{"compound": "amorphous In-Zn-O with In:Zn = 1:5", "system": "Zn atom (bonded to 5 O; 2.55 Å from the defect) at interstitial H (charge +1; as a hydroxyl; nearest metals Zn at 2.4 Å, Zn at 2.5 Å, Zn at 2.5 Å, Zn at 2.6 Å and Zn at 2.6 Å)", "method": "LAK on r2SCAN geometries", "remark": "such values missed their lab check; a learned potential made the glass; includes a lasting rearrangement of the glass", "electric quadrupole interaction constant C_Q(⁶⁷Zn) [MHz]": 22.8}
{"compound": "amorphous Ga-Zn-O with Ga:Zn = 1:5", "system": "Zn atom (bonded to 4 O; 3.98 Å from the defect) at an O vacancy holding two H (charge 0; as two H on metals; the missing O was bonded to 1 Ga and 3 Zn; nearest metals Zn at 1.6 Å, Ga at 2.0 Å, Zn at 2.2 Å, Zn at 2.3 Å and Ga at 3.3 Å)", "method": "LAK on r2SCAN geometries", "remark": "such values missed their lab check; a learned potential made the glass", "electric quadrupole interaction constant C_Q(⁶⁷Zn) [MHz]": 27.3}
{"compound": "amorphous In-Zn oxide (In:Zn = 1:3)", "system": "Zn atom (bonded to 5 O at 2.04 to 2.12 Å), defect-free, quenched sample 7", "method": "HSE06 on r2SCAN geometries", "remark": "such values missed their lab check; a learned potential made the glass", "electric quadrupole interaction constant C_Q(⁶⁷Zn) [MHz]": 11.5}
{"compound": "amorphous In-Zn-O with In:Zn = 2:1", "system": "Zn atom (bonded to 3 O; 3.98 Å from the defect) at interstitial H (charge -1; as H on metal; nearest metals In at 1.7 Å, Zn at 1.8 Å, In at 2.1 Å, In at 3.3 Å and In at 3.4 Å)", "method": "DFT (r2SCAN)", "remark": "such values missed their lab check; a learned potential made the glass; usually not the lowest form at this charge", "electric quadrupole interaction constant C_Q(⁶⁷Zn) [MHz]": 50.6, "EFG asymmetry parameter η": 0.07}